With r2SCAN+rVV10, we obtain for CrSn3Se6 (space group R3) an elastic constant (C15) of 5.6 GPa.
With DFT (r2SCAN), we obtain for beta-zinc pyrophosphate (remark: elastically unstable) an elastic constant (C44) of 80.7 GPa, an elastic constant (C55) of 64.3 GPa, an elastic constant (C66) of -5.0 GPa, an elastic constant (C15) of 29.8 GPa, an elastic constant (C25) of 19.4 GPa and an elastic constant (C35) of 24.2 GPa.
Calculations on ordered YAgTe1.5Se0.5 (space group Cm) with r2SCAN+rVV10 yield an elastic constant (C11) of 98.9 GPa, an elastic constant (C12) of 17.1 GPa, an elastic constant (C13) of 37.6 GPa, an elastic constant (C22) of 92.9 GPa, an elastic constant (C23) of 42.5 GPa and an elastic constant (C33) of 68.5 GPa.
Calculations on Mg7Pd2In2 (space group Immm) with DFT (r2SCAN) yield an elastic constant (C11) of 100 GPa, an elastic constant (C12) of 39.3 GPa, an elastic constant (C13) of 45.0 GPa, an elastic constant (C22) of 99.0 GPa, an elastic constant (C23) of 54.1 GPa and an elastic constant (C33) of 66.9 GPa.
With r2SCAN+rVV10, we obtain for BaLaCl5 (space group C2/c) an elastic constant (C11) of 72.8 GPa, an elastic constant (C12) of 27.6 GPa, an elastic constant (C13) of 33.2 GPa, an elastic constant (C22) of 70.1 GPa, an elastic constant (C23) of 28.3 GPa and an elastic constant (C33) of 56.4 GPa.
Calculations on Lu2GeO5 (space group P2_1/c) with DFT (r2SCAN) yield an elastic constant (C44) of 73.9 GPa, an elastic constant (C55) of 28.7 GPa, an elastic constant (C66) of 78.8 GPa, an elastic constant (C15) of 19.1 GPa, an elastic constant (C25) of 1.4 GPa and an elastic constant (C35) of -7.4 GPa.
With r2SCAN+rVV10, we obtain for MnC10O2N8H8 (space group P-1) an elastic constant (C45) of -1.2 GPa, an elastic constant (C46) of -0.2 GPa and an elastic constant (C56) of -0.5 GPa.
Calculations on La2Co2SnSi (space group P4mm) with DFT (r2SCAN) yield an elastic constant (C11) of 125 GPa, an elastic constant (C12) of 21.1 GPa, an elastic constant (C13) of 34.6 GPa, an elastic constant (C33) of 98.4 GPa, an elastic constant (C44) of 19.7 GPa and an elastic constant (C66) of 61.7 GPa.
Calculations on BaHfSe3 (space group P-1) with r2SCAN+rVV10 yield an elastic constant (C44) of 19.1 GPa, an elastic constant (C55) of 23.0 GPa, an elastic constant (C66) of 3.1 GPa, an elastic constant (C14) of 2.0 GPa, an elastic constant (C15) of -20.4 GPa and an elastic constant (C16) of 0.2 GPa.
Calculations on Ca4RhCu (space group C2/c) with DFT (r2SCAN) yield an elastic constant (C11) of 61.5 GPa, an elastic constant (C12) of 13.4 GPa, an elastic constant (C13) of 19.2 GPa, an elastic constant (C22) of 56.8 GPa, an elastic constant (C23) of 19.1 GPa and an elastic constant (C33) of 63.0 GPa.
Calculations on ordered ZnSnAs0.5P1.5 (space group C2) with DFT (r2SCAN) yield an elastic constant (C44) of 54.1 GPa, an elastic constant (C55) of 37.7 GPa, an elastic constant (C66) of 54.2 GPa, an elastic constant (C15) of -12.1 GPa, an elastic constant (C25) of 0.0 GPa and an elastic constant (C35) of 13.1 GPa.
With DFT (r2SCAN), we obtain for Ti2S3 (space group R-3) an elastic constant (C15) of -4.0 GPa.
Calculations on BaSr2Au2 (space group P2_1/m) with DFT (r2SCAN) yield an elastic constant (C46) of 1.1 GPa.
Calculations on SrMgAl2Ge2 (space group P-3m1) with DFT (r2SCAN) yield an elastic constant (C11) of 91.2 GPa, an elastic constant (C12) of 65.1 GPa, an elastic constant (C13) of 15.4 GPa, an elastic constant (C33) of 88.0 GPa, an elastic constant (C44) of 38.9 GPa and an elastic constant (C14) of 14.5 GPa.
Calculations on HfZnIn (space group P6_3/mmc) with DFT (r2SCAN) yield an elastic constant (C11) of 190 GPa, an elastic constant (C12) of 78.9 GPa, an elastic constant (C13) of 67.2 GPa, an elastic constant (C33) of 189 GPa and an elastic constant (C44) of 81.7 GPa.
With r2SCAN+U, we obtain for Li3Ni2OsO6 (space group C2/m) an elastic constant (C11) of 264 GPa, an elastic constant (C12) of 96.4 GPa, an elastic constant (C13) of 57.1 GPa, an elastic constant (C22) of 267 GPa, an elastic constant (C23) of 56.2 GPa and an elastic constant (C33) of 192 GPa.
Calculations on TaRh6Zn5 (space group Cmmm) with DFT (r2SCAN) yield an elastic constant (C44) of 110 GPa, an elastic constant (C55) of 107 GPa and an elastic constant (C66) of 56.4 GPa.
With DFT (r2SCAN), we obtain for sodium rhodizonate (NaC3O3) an elastic constant (C11) of 80.3 GPa, an elastic constant (C12) of 11.2 GPa, an elastic constant (C13) of 16.0 GPa, an elastic constant (C22) of 41.5 GPa, an elastic constant (C23) of 12.4 GPa and an elastic constant (C33) of 72.5 GPa.
Calculations on Hf3Pt2AuZn3 (space group P-62m) with DFT (r2SCAN) yield an elastic constant (C11) of 249 GPa, an elastic constant (C12) of 122 GPa, an elastic constant (C13) of 138 GPa, an elastic constant (C33) of 170 GPa and an elastic constant (C44) of 83.5 GPa.
Calculations on C20H36N4O10 (space group P-1) with r2SCAN+rVV10 yield an elastic constant (C44) of 9.9 GPa, an elastic constant (C55) of 19.1 GPa, an elastic constant (C66) of 18.0 GPa, an elastic constant (C14) of 8.6 GPa, an elastic constant (C15) of -15.4 GPa and an elastic constant (C16) of -14.8 GPa.
With DFT (r2SCAN), we obtain for MgPdSn (space group F-43m) an elastic constant (C11) of 127 GPa, an elastic constant (C12) of 66.9 GPa and an elastic constant (C44) of 31.3 GPa.
With r2SCAN+rVV10, we obtain for BiRuO5 (space group P1) an elastic constant (C11) of 88.0 GPa, an elastic constant (C12) of 42.3 GPa, an elastic constant (C13) of 12.9 GPa, an elastic constant (C22) of 79.5 GPa, an elastic constant (C23) of 13.9 GPa and an elastic constant (C33) of 29.3 GPa.
With DFT (r2SCAN), we obtain for Sr2Zn4GaSi3 (space group P-4m2) an elastic constant (C11) of 112 GPa, an elastic constant (C13) of 39.8 GPa, an elastic constant (C33) of 141 GPa, an elastic constant (C44) of 31.1 GPa and an elastic constant (C66) of 43.8 GPa.
With DFT (r2SCAN), we obtain for Rh4Si3P (space group Pm) an elastic constant (C11) of 421 GPa, an elastic constant (C12) of 114 GPa, an elastic constant (C13) of 124 GPa, an elastic constant (C22) of 266 GPa, an elastic constant (C23) of 169 GPa and an elastic constant (C33) of 365 GPa.